{"compound": "In₅SnSb₃Te", "space_group": "P1, #1", "method": "r2SCAN", "volume [Å³ per atom]": 35.8}
{"compound": "Mg₈Hg₄Zn₃BeS₁₆", "space_group": "I4̄m2, #119", "method": "r²SCANh", "volume [Å³ per atom]": 22.1}